- CoSb2O4 (P42/mbc): PBE net magnetic moment 0.43 μB per atom